Compound & Symmetry & System & Method & Remark & Result \\
\hline
orthorhombic iridium monosilicide & #62 & F interstitial migration, at the energy minimum F displaces one Si atom and sits on its lattice site & r2SCAN+rVV10 on rescaled r2SCAN geometries & not checked against measurements; the barrier along one axis is at rougher settings; one hop wasn't confirmed by a DFT saddle, so a barrier may be higher & E$_{m}$ along [010] (no ZPE) 0.47 eV; activation energy for migration parallel to [010] including r2SCAN zero-point energy 0.45 eV \\
cubic strontium titanate & - & As dopant on an O site ($\mathrm{As_{O}}$) & hybrid DFT (HSE06) & an unsure finite-size correction; the host's gap is unsure; not checked against measurements & charge-state transition level (7+/5+) referenced to the VBM 0.91 eV; charge-state transition level (7+/5+) under the CBM 2.42 eV \\
O_i point defect near the interface of a-HfO$_{2}$ on a-InGaZn$_{4}$O$_{7}$ & - & interface 2, depth 0.3 Å (a-HfO$_{2}$), coordinated by 1 O at charge +2 and by 1 Hf, 1 In, 1 Zn at charge -2 & hybrid DFT (HSE06) & one site in one model; its depth differs with its charge; this method missed its lab check & a$_{iso}$ (17O, atom with the most spin, q = +2) -41.1 MHz \\
amorphous InGaO_x (In/Ga = 2/1) & - & Ga atom (neighbours O at 1.94, 1.95, 1.98, 1.98 and 1.99 Å; H at 1.83 Å; nearest metal In at 2.86 Å; 1.83 Å from the defect) at an O vacancy holding one H (charge +1; as H on metal; the missing O was bonded to 2 In and 1 Ga; nearest metals In at 1.9 Å, Ga at 2.0 Å, In at 2.5 Å, In at 3.4 Å and In at 3.4 Å) & r2SCAN ΔSCF & not checked against measurements; a learned potential made the glass; without the cell's charged background, about 0.2 eV higher per unit of positive charge & Ga 2p core-level shift (CLS) from the mean Ga binding energy in the pristine film -0.31 eV \\
hydroxylated monoclinic ZrO2(001), with 7.5 bridging OH per nm² & - & reaction O-Hf(NMe2)3* + H2O → O-Hf(NMe2)2(OH)* + HNMe2 (co-reactant's ligand exchange; following O-H* + Hf(NMe2)4 → O-Hf(NMe2)3* + HNMe2; the grafted Hf is bonded to two O and one OH of the surface), 1.07 nm² cell & RPBE//r2SCAN+rVV10 & r2SCAN+rVV10 missed its lab check on barriers; the path ends above the lowest product, and the step's own rise may be far lower & overall activation energy, largest rise from any state to a later one, with desorption included 0.34 eV \\
Si on Ga's site with added H near the interface of amorphous Al2O3 on β-Ga2O3(-201) & - & 2.3 Å into the β-Ga2O3 from interface 1 & HISS & one site in one model; shallow levels aren't counted; its depth differs with its charge & stable charge across the gap of β-Ga2O3 2 e \\
O-modified Al(110) (8.9 O nm⁻² added to the bare surface) & - & recoil ejection of Al from the surface, kick along the outward normal to Al, 2 Al-Al and 4 Al-O bonds to the surface, 0.49 Å below the highest atom, 0.90 nm² cell at 0 K, one trajectory at 15.51 eV recoil & r2SCAN molecular dynamics & - & Al rise (t = 46.45 fs) 3.57 angstrom; Al rise (t = 55.45 fs) 4.01 angstrom; Al rise (t = 67.5 fs) 4.54 angstrom; Al rise (t = 80.78 fs) 5.07 angstrom; Al rise (t = 92.54 fs) 5.51 angstrom \\
isolated Zn adatom on the bare RuAl(110) surface & - & - & transition-state theory on RPBE with rev-vdW-DF2's prefactor & the same calculation in r2SCAN+rVV10 missed its lab check on barriers & adatom hop rate per path along the second-easiest diffusion direction at 25 °C 1200 s⁻¹; adatom hop rate per path along the second-easiest diffusion direction at 100 °C 85000 s⁻¹; adatom hop rate per path along the second-easiest diffusion direction at 250 °C 1.1e+07 s⁻¹; adatom hop rate per path along the second-easiest diffusion direction at 400 °C 1.7e+08 s⁻¹ \\
amorphous GaZnO_x (Ga/Zn = 1/5) & - & O atom (bonded to 2 Ga and 1 Zn at 1.82 to 2.00 Å), non-defective cell, melt-quench realization 7 & DFT (r2SCAN) & such values missed their lab check; a learned potential made the glass & nuclear quadrupole coupling constant C_Q of ¹⁷O 4.75 MHz; quadrupole asymmetry parameter η 0.65 \\
hexagonal pentatitanium trisilicide & #193 & interstitial He ($\mathrm{He_{i}}$), He(g) → He at the minimum-energy site, 3 Ti in its coordination shell & DFT (r2SCAN) & not checked against measurements & solution energy E$_{sol}$ excluding zero-point energy 2.27 eV; ZPE-corrected solution energy 2.35 eV \\
hydroxylated monoclinic HfO2(-111), with 2.3 terminal OH and 2.3 bridging OH per nm² & - & band of the torsion of OH bonded to Hf (mixed with the motion of the slab's own bonds; one mode per cell) at the reacting site before the step O-H* + MoOCl4 → O-MoOCl3* + HCl, 1.3 nm² cell & r2SCAN+rVV10 & other bonds also changed, which the equation doesn't show; less sure, as it couples to atoms that were held & assigned motion's contribution to the vibrational band 63 % \\
amorphous indium gallium zinc oxide with an atomic ratio of In:Ga:Zn = 2:1:3 & - & O atom (bonded to 1 In, 1 Ga and 2 Zn; 2.98 Å from the defect) at an O vacancy with one H 2.6 Å away (charge -1; as H on metal; the missing O was bonded to 3 In and 1 Zn; the metals nearest to the vacant site are In at 1.8 Å, Zn at 2.3 Å, In at 2.3 Å, In at 2.6 Å and Zn at 2.8 Å) & DFT (r2SCAN) & not checked against measurements; a learned potential made the glass; it may ionize in a larger cell; metals trap two of the electrons, and in HSE06 such forms are almost never as stable as charge +1; without the cell's charged background, about 0.2 eV higher per unit of positive charge; with the core hole its sign may differ & ΔE$_{B}$(O 1s, initial state) with respect to the pristine-film O average 0.17 eV; initial-state O 1s core-level shift (CLS) from the same atom's binding energy in the pristine structure -0.27 eV \\
H-terminated Si$_{0.5}$Ge$_{0.5}$(100)-(2×1) (one H per dimer atom) & - & band of the C-H stretch of CH2 bonded to C and N (mixed with the symmetric C-H stretch of CH3 bonded to N; the lower in wavenumber of 2 such; 3 modes per cell) at the reacting site after the step Si-H* + Hf(NEtMe)4 → Si-Hf(NEtMe)3* + HNEtMe, slab model with a cell area of 1.2 nm² & rev-vdW-DF2 & one random arrangement of the alloy; the product may have lower forms & ⟨d⟩ of the stretching bonds 1.111 angstrom \\
α-alumina & #167 & defect pair of a Hf dopant on an Al site and a Zr dopant on an Al site ($\mathrm{Hf_{Al}}$–$\mathrm{Zr_{Al}}$), charge +1, spin 1/2, about C3 symmetry, nucleus: Al with 6 O at 1.81 to 1.99 Å, 2.93 Å from the atom with the most spin, mean of 3 alike & r2SCAN on HSE06 geometries & the isotropic part lacks core polarization & ²⁷Al isotropic hyperfine coupling constant 3.50 MHz; ²⁷Al anisotropic hyperfine constant b (A∥ = a + 2b) 0.41 MHz \\
hexagonal silicon & #194 & hexagonal-diamond structure, in shear on (10-10) along [-12-10], other stresses relaxed & DFT (PBEsol) & - & shear component of the Cauchy stress at an imposed shear strain of 21% 8.34 GPa; shear component of the Cauchy stress at an imposed shear strain of 24.5% 8.29 GPa; shear component of the Cauchy stress at an imposed shear strain of 28% 7.71 GPa \\
β-Si$_{3}$N$_{4}$ (0001) slab with 6.0 surface NH$_{2}$ and 6.0 surface NH per square nanometer & - & etch step (*N)SiF3 + HF(g) → *NH + SiF4(g) (HF breaking the last Si-N back bond; once the site has reacted with 2 HF; the site also has a dative bond), in-plane supercell area: 1.50 nm2 & HSE06-D3(BJ)//r2SCAN+rVV10 & r2SCAN+rVV10 missed its lab check on barriers; a higher saddle may lie on the way; other bonds change too; the reference surface relaxed to a lower form; the saddle covers only a later part of the step & forward activation barrier starting from the adsorbed reactant 0.98 eV; E$_{TS}$ − E$_{separated}$ reactants 0.29 eV; overall energy barrier, desorption included (largest energy rise from any state to any later state) 0.98 eV \\
heavily lutetium-doped β-Ga$_{2}$O$_{3}$ (C2/m) with dopants occupying 4.17% of the gallium sites (1.6×10²¹ atoms/cm³) & - & neutral dopant in a periodic supercell, site coordinated by 6 O, undoped r2SCAN lattice parameters, C$_{s}$ site symmetry, without SOC & HSE06 on r2SCAN geometries & not checked against measurements & doping-induced valence band edge shift (aligned at the host cores) -0.019 eV; retained spectral weight at the valence band maximum (VBM) 97 %; fraction of the valence band edge state on lutetium 0.2 %; ΔE$_{C}$ on doping (host-core aligned) 0.131 eV; CBM spectral weight 96 %; projection of the CBM state onto Lu 1.1 % \\
cleavage of the Ge–Ge bond in the Ge cluster model Ge(OH)$_{3}$-GeH$_{3}$ by aqueous NH$_{2}$O⁻ & - & with 3 extra explicit water molecules and 1 M etchant, via an associative route & PBE0-D3(BJ)/SMD//B3LYP-D4 & this method missed its lab check; ωB97M-V's barriers for Ge and SiGe are far above those from measured etch rates & Gibbs free energy barrier at 25 °C (largest rise from the reactants or any preceding minimum) 85.3 kJ mol⁻¹; log10 of the Eyring rate constant per bond (s⁻¹) at 25 °C and 1 M etchant -2.2 \\
bare (111) surface of cubic bixbyite Y$_{2}$O$_{3}$ & - & surface Y atom (bonded to 5 O, and to O of the adsorbate; 0.8 Å below the adsorbate-free surface's top heavy atom) beside reacted hexafluoroacetylacetone (enol) (split into C5HF6O2 (on Y) and H (on O)), areal coverage of 0.52 per square nanometer & r2SCAN+rVV10 & other products may be lower & smallest bond length d(Y–O) 2.20 angstrom; maximum bond distance r$_{max}$(Y–O) 2.40 angstrom; Y–O bond length to the adsorbate 2.71 angstrom \\
model of the nitrided SiO$_{2}$–4H-SiC(11-20) interface & - & N atom (bonded to 1 C at 1.55 Å and 2 Si at 1.78 to 1.80 Å; bonded to the added C; 0.9 Å into the 4H-SiC from the interface) at C on Si's site (charge 0; 0.9 Å into the 4H-SiC from the interface) in a stack & HSE06 ΔSCF & atoms' shifts narrowly missed their lab check; one small model of the interface & ΔBE (N 1s, same atom, with defect minus without) 0.35 eV \\
reaction Hf(CH3)(NH2)Cp2* → Hf(NH2)Cp2* + CH3* on Hf/N-terminated HfN(100) & - & - & optB88-vdW//rev-vdW-DF2 & this method puts whole depositions too far uphill & energy change of the surface reaction, each species adsorbed on its own -0.33 eV \\
clean Si(001)-(2×1) surface, ε$_{xx}$ = ε$_{yy}$ = +3.0% & - & reaction In (adatom) + Si (top layer) → In (top layer) + Si (adatom) (an adatom's exchange into the top layer), 2.51 nm² simulation cell & rev-vdW-DF2//r2SCAN+rVV10 & not checked against measurements; a bare dimer is flat rather than buckled in some state; a structure isn't fully relaxed; its electronic state is in doubt; on this stretched face a flat dimer may be lower & activation energy 1.76 eV; backward reaction barrier 0.84 eV \\
wurtzite ZnO & P63mc & N on O's site next to Na on Zn's site, charge +2, spin 1, about C1 symmetry, nucleus: Zn with 3 O at 1.92 to 1.94 Å and 1 N at 2.10 Å, 2.1 Å from the atom with the most spin & PBEsol on HSE06 geometries & - & ⁶⁷Zn quadrupolar coupling constant C$_{Q}$ 33.6 MHz; local spin population from Voronoi analysis 0.068 electrons \\
wurtzite aluminum nitride & #186 & defect pair of a Hf dopant on an Al site and a N vacancy ($\mathrm{Hf_{Al}}$–$\mathrm{V_{N}}$), charge -1, spin 1/2, about C1 symmetry, nucleus: Al with 4 N at 1.87 to 1.90 Å, 3.32 Å from the atom with the most spin & hybrid DFT (HSE06) & the isotropic part lacks core polarization & aluminum-27 A-tensor principal value closest to zero 8.26 MHz; intermediate-magnitude principal value of the ²⁷Al hyperfine tensor 8.34 MHz; largest-magnitude principal value of the ²⁷Al hyperfine tensor 10.3 MHz \\
monoclinic Al7 Ga1 N8 & #8 & Re dopant on a Ga site ($\mathrm{Re_{Ga}}$), ordered phase of the alloy & DD-RSH-CAM & spin-orbit coupling matters here, and is left out; less sure for a partly filled d or f shell; a charge may not be stable & charge-state transition level (-/2-) referenced to the VBM 5.91 eV; charge-state transition level (-/2-) under the CBM 0.07 eV \\
amorphous indium gallium zinc oxide with an atomic ratio of In:Ga:Zn = 5:1:3 & - & O atom (bonded to 1 In and 3 Zn; 3.36 Å from the defect) at an O vacancy (charge 0; the missing O was bonded to 2 In, 1 Ga and 1 Zn; nearest metals In at 1.7 Å, In at 1.9 Å, Zn at 2.6 Å, Ga at 3.2 Å and Ga at 3.3 Å) & DFT (r2SCAN) & such values missed their lab check; a learned potential made the glass & nuclear quadrupole coupling constant C_Q of ¹⁷O 2.66 MHz; quadrupole asymmetry parameter η 0.59 \\
4H-silicon carbide & - & defect pair of a vanadium dopant on a Si site and interstitial F, 4H polytype, charge -1, spin 1/2, on the hexagonal site of Si, about Cs symmetry, nucleus: Si with 4 C at 1.84 to 1.89 Å, 3.11 Å from the atom with the most spin, mean of 2 alike & r2SCAN on HSE06 geometries & the isotropic part lacks core polarization & isotropic ²⁹Si hyperfine parameter A$_{iso}$ -20.3 MHz; ²⁹Si anisotropic hyperfine parameter b (with A∥ = a + 2b) -0.96 MHz \\
reaction Si$_{3}$H$_{8}$* → SiH$_{3}$SiH$_{2}$SiH$_{2}$* + H* on Ni-terminated δ-Ni$_{2}$Si(100) (axes b < a < c) precovered with 2.9 PF$_{3}$ per nm² & - & periodic surface cell of 1.05 square nanometres & harmonic transition-state theory on r2SCAN+rVV10//rev-vdW-DF2 & the same calculation in rev-vdW-DF2 missed its lab check on clean surfaces' barriers; the layer rearranges into a higher form than its reference, and a lower one may exist; an adsorbate has partly split & common logarithm of the rate constant of the back reaction in s⁻¹ per site, at 300 °C and unit coverages 10.4 \\
Sb segregated to the coincidence interface between Cu(111) and Ru(0001) & - & Γ = 1/0.72 atoms/nm², 13:12 interface supercell, twisted by 16.1°, Ru lattice strained -2.7% and -2.7% & DFT (r2SCAN) & not checked against measurements; an idealized interface, with no sites tried inside the Ru; the conductor would break within itself first & solute segregation energy to the free Cu fracture surface relative to a substitutional site in bulk Cu (negative if bound) -1.94 eV \\
oxygen vacancy (V_O) in the vicinity of the Al$_{2}$SiO$_{5}$/GaN(0001) interface & - & 3.7 Å into the amorphous Al2SiO5 from interface 2, the N face, (000-1), of GaN against Al2SiO5, at a site bonded to 1 Al + 1 Si, Fermi level at the VBM of GaN, against O2 molecules & hybrid DFT (HSE06) & one site in one model; not checked against measurements & defect formation energy E$_{f}$ for q = +1 2.25 eV \\
clean Mo(110) surface & - & band of the Si-H stretch of SiH bonded to three Mo (one mode per cell) at the reacting site after the step SiH3(NiPr2) → SiH3* + NiPr2*, slab model with a cell area of 1.1 nm² & rev-vdW-DF2 & the product may have lower forms & ⟨d⟩ of the stretching bonds 1.501 angstrom \\
quartz (silica) & #154 & defect pair of a B dopant on a Si site and a S dopant on an O site ($\mathrm{B_{Si}}$–$\mathrm{S_{O}}$), charge +2, spin 1/2, about C1 symmetry, nucleus: S with 1 O at 1.58 Å and 1 Si at 2.36 Å, part of the defect and with the most spin & r2SCAN on HSE06 geometries & the isotropic part lacks core polarization & isotropic ³³S hyperfine constant 71.8 MHz; ³³S axial hyperfine coupling constant b (where A∥ = a + 2b) 77.9 MHz \\